Computed values

crystal & space group & system & method & result \\
\hline
NaY3Fe4Sn12 & Pm-3n & double counting: fixed, bands: pbesol, kelvin: 600 & PBEsol+DMFT at 600 K with a fixed double counting, paramagnetic & E$_{g}$ (DMFT, paramagnetic) 0.0 eV; mass enhancement m*/m from DFT+DMFT 1.52; linear specific-heat coefficient γ (DMFT, per f.u.) 33.6 mJ/(mol K²); largest screened local moment along one axis from paramagnetic DMFT 0.62 μ_B; maximum instantaneous local moment along a single axis (DMFT) 1.84 μ_B \\
Ru$_{2}$MnTi$_{3}$O & Fd$\bar{3}$m, cubic & double counting: fixed, bands: pbesol, kelvin: 600 & PBEsol+DMFT at 600 K with a fixed double counting, paramagnetic & E$_{g}$ (DMFT, paramagnetic) 0.0 eV; long-time local moment from DMFT 2.51 μ_B; DMFT instantaneous local magnetic moment 2.97 μ_B \\
RhIn3 & P42/mnm & - & r2SCAN+DMFT at 600 K with a fixed double counting, paramagnetic & E$_{g}$ (DMFT, paramagnetic) 0.0 eV; mass enhancement m*/m from DFT+DMFT 1.05; linear specific-heat coefficient γ (DMFT, per f.u.) 2.0 mJ/(mol K²); maximum instantaneous local moment along a single axis (DMFT) 1.15 μ_B; largest screened local moment along one axis from paramagnetic DMFT 0.00 μ_B \\
MnAl4 & Im-3m & double counting: fixed, bands: r2scan, kelvin: 600 & r2SCAN+DMFT at 600 K with a fixed double counting, paramagnetic & E$_{g}$ (DMFT, paramagnetic) 0.0 eV; mass enhancement m*/m from DFT+DMFT 1.35; linear specific-heat coefficient γ (DMFT, per f.u.) 11.2 mJ/(mol K²); largest screened local moment along one axis from paramagnetic DMFT 0.47 μ_B; maximum instantaneous local moment along a single axis (DMFT) 1.89 μ_B \\
Mn$_{3}$MoNbZr & P6$_{3}$mc, hexagonal & double counting: fixed, bands: r2scan, kelvin: 600 & r2SCAN+DMFT at 600 K with a fixed double counting, paramagnetic & E$_{g}$ (DMFT, paramagnetic) 0.0 eV; largest screened local moment along one axis from paramagnetic DMFT 0.97 μ_B; maximum instantaneous local moment along a single axis (DMFT) 2.28 μ_B \\
PtPd$_{6}$CoSi$_{4}$ & P$\bar{6}$2m, hexagonal & double counting: fixed, bands: pbesol, kelvin: 600 & PBEsol+DMFT at 600 K with a fixed double counting, paramagnetic & E$_{g}$ (DMFT, paramagnetic) 0.0 eV; mass enhancement m*/m from DFT+DMFT 2.62; linear specific-heat coefficient γ (DMFT, per f.u.) 64.8 mJ/(mol K²); largest screened local moment along one axis from paramagnetic DMFT 1.09 μ_B; maximum instantaneous local moment along a single axis (DMFT) 1.63 μ_B \\
InTi2Se4 & Fd-3m & double counting: fixed, bands: pbesol, kelvin: 600 & PBEsol+DMFT at 600 K with a fixed double counting, paramagnetic & E$_{g}$ (DMFT, paramagnetic) 0.0 eV; mass enhancement m*/m from DFT+DMFT 2.30; linear specific-heat coefficient γ (DMFT, per f.u.) 49.8 mJ/(mol K²); largest screened local moment along one axis from paramagnetic DMFT 1.05 μ_B; maximum instantaneous local moment along a single axis (DMFT) 1.73 μ_B \\
Mn5NiSi6 & P21/m & - & r2SCAN+DMFT at 600 K with a fixed double counting, paramagnetic & E$_{g}$ (DMFT, paramagnetic) 0.0 eV; maximum instantaneous local moment along a single axis (DMFT) 2.17 μ_B; largest screened local moment along one axis from paramagnetic DMFT 1.09 μ_B \\